Simulation summary

formula  space group  system  functional  remark  result  lab value
MgHfNi4  F-43m  -  LDA  -  density of states within about 0.2 eV of the Fermi level 0.647 states/eV per atom  -
SrMgPtGe2  I-4m2  +2.25% biaxial strain in the (001) plane  HSE06  -  density of states within about 0.2 eV of the Fermi level 0.296 states/eV per atom; energy relative to the unstrained cell 8.500 meV/atom; mean in-plane stress, positive in tension 2.708 GPa  -
ScHfTi2N4  P2/m  -  HSEsol  -  density of states within about 0.2 eV of the Fermi level 0.301 states/eV per atom  -
Ca2Pt3Rh  R-3m  -  optB86b-vdW  -  density of states within about 0.2 eV of the Fermi level 0.408 states/eV per atom  -
BaY2O2  I4/mmm  -  BLYP  -  density of states within about 0.2 eV of the Fermi level 0.614 states/eV per atom; shear modulus (Hill average) 18.53 GPa; Young's modulus (Hill average) 47.43 GPa; elastic constant C11 78.27 GPa; elastic constant C12 15.47 GPa; elastic constant C13 21.24 GPa  -
Nb2PtS4Se2  P3m1  -  HSE06+D3(BJ)  -  density of states within about 0.2 eV of the Fermi level 0.381 states/eV per atom; shear modulus (Hill average) 38.47 GPa; Young's modulus (Hill average) 94.21 GPa; elastic constant C11 166.9 GPa; elastic constant C12 49.29 GPa; elastic constant C13 22.36 GPa  -
Zr3CuPtNiAl3  P-6  -  HSEsol+SOC  doubtful: the average over energy may be far from the value at the Fermi level itself, and can even change the other way  density of states within about 0.2 eV of the Fermi level 0.369 states/eV per atom  -
PtPdSi4  P4/mmm  -  LDA  -  density of states within about 0.2 eV of the Fermi level 0.334 states/eV per atom  -
AlB3P2As2  P3m1  -2% biaxial strain in the (0001) plane  MN15-L  -  density of states within about 0.2 eV of the Fermi level 0.187 states/eV per atom  -
Mo3CuAl4  P4/mmm  -  MS-B86bl  -  density of states within about 0.2 eV of the Fermi level 0.567 states/eV per atom  -
Nb3Ru  Pm-3n  -  PBEsol  -  density of states within about 0.2 eV of the Fermi level 0.726 states/eV per atom  -
Mg2Y  I4/mmm  -  WC+SOC  -  density of states within about 0.2 eV of the Fermi level 0.922 states/eV per atom; mean Fermi velocity 4.210 10⁵ m/s  -
Sc3AlSi2  Immm  -  r2SCAN  -  density of states within about 0.2 eV of the Fermi level 0.547 states/eV per atom  -
rubidium  Fddd  -  PBEsol  -  density of states within about 0.2 eV of the Fermi level 0.871 states/eV per atom; mean Fermi velocity 6.287 10⁵ m/s; energy relative to the bcc structure 60.05 meV/atom  -
TiPtSi  P63mc  -  PBEsol  -  density of states within about 0.2 eV of the Fermi level 0.334 states/eV per atom; shear modulus (Hill average) 75.50 GPa; Young's modulus (Hill average) 198.2 GPa; elastic constant C11 328.5 GPa; elastic constant C12 173.3 GPa; elastic constant C13 115.3 GPa  -
Sc2O  I41/amd  -  PBEsol  -  density of states within about 0.2 eV of the Fermi level 0.759 states/eV per atom; Drude plasma energy (mean over directions) 2.969 eV; Drude plasma energy (in the basal plane) 2.665 eV; Drude plasma energy (along c) 3.498 eV; resistivity times mean free path, ρλ (mean over directions) 17.69 10⁻¹⁶ Ω m²; resistivity times mean free path, ρλ (in the basal plane) 18.79 10⁻¹⁶ Ω m²  -
TaSi4C5  P3m1  -  r²SCAN+SOC  -  density of states within about 0.2 eV of the Fermi level 0.241 states/eV per atom  -
Nb4CuGa  I422  -  SCAN+rVV10  -  density of states within about 0.2 eV of the Fermi level 0.727 states/eV per atom  -
Ti3Fe  Immm  -  HSE06  -  density of states within about 0.2 eV of the Fermi level 0.706 states/eV per atom; mean Fermi velocity 2.748 10⁵ m/s  -
Au3Zn  Cmmm  lattice fixed to that of Au3Ag  optB88-vdW  -  density of states within about 0.2 eV of the Fermi level 0.272 states/eV per atom  -
iron telluride  P63/mmc  -  r²SCAN+SOC  -  density of states within about 0.2 eV of the Fermi level 0.886 states/eV per atom; largest spin moment on one atom 2.850 μB; largest orbital moment on one atom, in size 0.055 μB  FeTe (P4/nmm): ordered moment 2.3 μB (for Fe, approximate)
L12 titanium trialuminide  Pm-3m  [110], [001] shear strain component = +3%  r2SCAN  -  density of states within about 0.2 eV of the Fermi level 0.552 states/eV per atom; mean Fermi velocity 5.348 10⁵ m/s; energy relative to the unstrained cell 3.850 meV/atom; shear stress 2.675 GPa  -
Pd2B  P63/mmc  -  HSE06  -  density of states within about 0.2 eV of the Fermi level 0.412 states/eV per atom  -
Y2Ir2In  Immm  (100) plane strained biaxially by +3%  LDA  -  density of states within about 0.2 eV of the Fermi level 0.656 states/eV per atom; energy relative to the unstrained cell 17.60 meV/atom; mean in-plane stress, positive in tension 4.232 GPa  -
NbNi3  Pm-3n  -  r2SCAN  -  density of states within about 0.2 eV of the Fermi level 0.899 states/eV per atom  -
BaAu3Ge  I4mm  -  HSE06  -  density of states within about 0.2 eV of the Fermi level 0.354 states/eV per atom  -
MnFe2Co3  P4/mmm  (110) plane strained biaxially by -2.4%  HISS  -  density of states within about 0.2 eV of the Fermi level 0.173 states/eV per atom; spin polarisation near the Fermi level 8.56 %; largest spin moment on one atom 3.785 μB; energy relative to the unstrained cell 15.50 meV/atom; mean in-plane stress, positive in tension -9.553 GPa  -
NiZn2Al6  P-62m  -  HSE06  -  density of states within about 0.2 eV of the Fermi level 0.246 states/eV per atom  -
RuPdAlGa  Pmmm  on the lattice of RuPdZnGa  r2SCAN  -  density of states within about 0.2 eV of the Fermi level 0.270 states/eV per atom; mean Fermi velocity 5.866 10⁵ m/s; Drude plasma energy (mean over directions) 4.930 eV; resistivity times mean free path, ρλ (mean over directions) 17.29 10⁻¹⁶ Ω m²  -
NbRh3  Pm-3m  (111) plane strained biaxially by -2%  MS0  -  density of states within about 0.2 eV of the Fermi level 0.413 states/eV per atom; mean Fermi velocity 6.105 10⁵ m/s; energy relative to the unstrained cell 25.32 meV/atom; mean in-plane stress, positive in tension -14.42 GPa  -
VTa  P4/nmm  lattice fixed to that of VW  WC  -  density of states within about 0.2 eV of the Fermi level 1.409 states/eV per atom; mean Fermi velocity 4.231 10⁵ m/s  -
SiGe4C  P3m1  uniaxial strain ε = +2.25% along [1-100]  r²SCAN+SOC  -  density of states within about 0.2 eV of the Fermi level 0.071 states/eV per atom; energy relative to the unstrained cell 3.997 meV/atom; uniaxial stress, positive in tension 3.067 GPa  -